BaSrHf2O6 (R3)
functional: LDA
electron effective mass: 0.46 m_0

TiSn3S5Se3 (P3m1)
functional: PBEsol
remark: doubtful: the gap is so narrow that the bands may be inverted
electron effective mass: 0.50 m_0

Mg2HgZn3Se6 (P3m1)
functional: r2SCAN+rVV10
electron effective mass: 0.12 m_0

In3Ga2P4As (Imm2)
functional: LDA
remark: doubtful: the gap is so narrow that the bands may be inverted
electron effective mass: 0.03 m_0

HfZr2S4Se2 (P-3m1)
functional: r2SCAN
electron effective mass: 0.60 m_0

SnPbSi2O8 (P2/m)
functional: SOGGA
electron effective mass: 0.23 m_0

SrZrGe2O7 (C2)
functional: PBEsol
electron effective mass: 0.47 m_0

Cd3SnTe4 (I-42m)
functional: r2SCAN
remark: doubtful
electron effective mass: 0.27 m_0

B2ClBr5 (Pm)
functional: r2SCAN+D3(BJ)
electron effective mass: 2.04 m_0

CaZn2As2 (P-3m1), -3% equibiaxial strain in (0001)
functional: r2SCAN
electron effective mass: 0.31 m_0

LiCa2AgCl6 (R3)
functional: PBEsol+D3(BJ)
electron effective mass: 0.47 m_0

InSbGeSe4 (R3m)
functional: rVV10
remark: doubtful
electron effective mass: 0.21 m_0

KNaCdSnS4 (I-4)
functional: LDA
electron effective mass: 0.26 m_0

ZnIn2SnO6 (R3)
functional: LDA (VWN)
electron effective mass: 0.17 m_0

InAl3SbAs3 (P3m1)
functional: PBEsol
electron effective mass: 0.08 m_0

Ag2Pb2S3 (C2/m)
functional: r2SCAN
electron effective mass: 0.28 m_0

BeZnTe2 (Pmc21)
functional: r2SCAN+D3(BJ)-ATM
electron effective mass: 0.32 m_0

LuGa4AlP6 (P3m1)
functional: PBEsol
electron effective mass: 0.72 m_0

CaLaZnSbO6 (Cm)
functional: r2SCAN
electron effective mass: 0.44 m_0

Ca4BiSeSI (I-4m2)
functional: LDA
electron effective mass: 0.25 m_0

Cs4Au2SbP (Amm2)
functional: rMS-RPBEl
remark: doubtful
electron effective mass: 0.57 m_0

Hf2Se4IBr3 (P1)
functional: r2SCAN+D3(BJ)
electron effective mass: 0.62 m_0

Cs2RbTlF4 (P2/m)
functional: vdW-DF2
electron effective mass: 0.63 m_0

KHg2InSe4 (I222)
functional: r2SCAN
electron effective mass: 0.27 m_0